Calculated properties

| crystal | system | theory | remark | result |
|---|---|---|---|---|
| Σ3 (55-1)/(117)[1-10] asymmetric tilt grain boundary in fcc Ag | - | r2SCAN meta-GGA | a lower structure may exist | largest interstitial void radius, measured to the nearest nucleus 2.18 Å |
| hcp Re (10-14)[1-210] symmetric tilt grain boundary | - | r2SCAN meta-GGA | - | largest interstitial void radius, measured to the nearest nucleus 2.10 Å |
| symmetric Σ57 (558) tilt boundary about [1-10] in bcc-W | - | r2SCAN meta-GGA | - | largest interstitial void radius, measured to the nearest nucleus 2.13 Å |
| the Σ3 (55-4)/(-1-18)[1-10] asymmetric tilt grain boundary in bcc Ta | - | r2SCAN meta-GGA | - | largest interstitial void radius, measured to the nearest nucleus 1.99 Å |
| (0001) twin grain boundary in WC-structure MoP | - | r2SCAN meta-GGA | - | largest interstitial void radius, measured to the nearest nucleus 2.03 Å |
| Σ77 (645)[11-2] symmetric tilt grain boundary in bcc Mo | - | r2SCAN meta-GGA | - | largest interstitial void radius, measured to the nearest nucleus 2.18 Å |
| twin boundary on (123) in the C54 phase of TiSi2 | a, b, c in order of increasing length | r2SCAN meta-GGA | a lower structure may exist | largest interstitial void radius, measured to the nearest nucleus 2.51 Å |
| Σ5 (310) twin boundary in B20 CoSi | - | r2SCAN meta-GGA | r2SCAN probably overstates its magnetism | largest interstitial void radius, measured to the nearest nucleus 1.98 Å |
| the Os-rich antiphase boundary on (1 1 1) with displacement vector 1/2[1 -1 1] in CsCl-type OsAl | - | r2SCAN meta-GGA | - | largest interstitial void radius (void center to nearest nucleus) 1.74 Å |
| Σ99 (557)[1-10] symmetric tilt grain boundary in rock-salt TiN | - | r2SCAN meta-GGA | - | largest interstitial void radius, measured to the nearest nucleus 1.96 Å |
| a fault with a vector of about [0.25 -0.5 0.25], which began as the Al-rich antiphase boundary on (1 0 1) with displacement vector 1/2[1 -1 0] in L12 Al3Lu | - | r2SCAN meta-GGA | it slid to another displacement vector as it relaxed | largest interstitial void radius (void center to nearest nucleus) 2.08 Å |
| Σ3 (111)[1-10] symmetric tilt grain boundary in bcc Fe | - | r2SCAN meta-GGA | r2SCAN probably overstates its magnetism; a lower structure may exist | largest interstitial void radius, measured to the nearest nucleus 1.91 Å |
| the Σ3 (22-1)/(001)[1-10] asymmetric tilt grain boundary in CsCl-type NiAl | - | r2SCAN meta-GGA | - | largest interstitial void radius, measured to the nearest nucleus 2.06 Å |
| Σ = 33 (118) symmetric tilt boundary about the [1-10] axis in fcc Cu | - | r2SCAN meta-GGA | a lower structure may exist; may depend on the cell's size | largest interstitial void radius, measured to the nearest nucleus 1.91 Å |
| TiC (B1) Σ17[1-10](223) STGB | - | r2SCAN meta-GGA | a lower structure may exist | largest interstitial void radius, measured to the nearest nucleus 1.96 Å |
| fault into which the 1/2[1 -1 1] APB on (2 3 1) relaxes in CsCl-type RuAl (final fault vector about [0.61 -0.59 0.55]) | - | r2SCAN meta-GGA | it slid to another displacement vector as it relaxed | largest interstitial void radius (void center to nearest nucleus) 1.77 Å |
| Σ41 (540)[001] symmetric tilt grain boundary in fcc Ir | - | r2SCAN meta-GGA | - | largest interstitial void radius, measured to the nearest nucleus 2.13 Å |
| Σ = 9 (552)_1/(-1-12)_2 asymmetrical tilt boundary about [1-10] in f.c.c. rhodium | - | r2SCAN meta-GGA | - | largest interstitial void radius, measured to the nearest nucleus 2.09 Å |
| hcp Ti (20-23)[1-210] symmetric tilt grain boundary | - | r2SCAN meta-GGA | r2SCAN puts another bulk phase lower | largest interstitial void radius, measured to the nearest nucleus 2.07 Å |
| asymmetric 27.8° grain boundary (2 -8 7)/(-10 4 1) (Σ13) in fluorite CoSi2 | - | r2SCAN meta-GGA | a lower structure may exist | largest interstitial void radius (void center to nearest nucleus) 2.42 Å |
| C11b WSi2 (3 3 10)[1-10] symmetric tilt grain boundary | - | r2SCAN meta-GGA | - | largest interstitial void radius, measured to the nearest nucleus 2.15 Å |
| (21-33) twin boundary in hcp Zr | - | r2SCAN meta-GGA | r2SCAN puts another bulk phase lower; may depend on the cell's size | largest interstitial void radius, measured to the nearest nucleus 2.40 Å |
| Σ37 (750)[001] symmetric tilt grain boundary in fcc Al | - | r2SCAN meta-GGA | - | largest interstitial void radius, measured to the nearest nucleus 2.29 Å |
| hcp Os (11-25)[1-100] symmetric tilt grain boundary | - | r2SCAN meta-GGA | - | largest interstitial void radius, measured to the nearest nucleus 2.26 Å |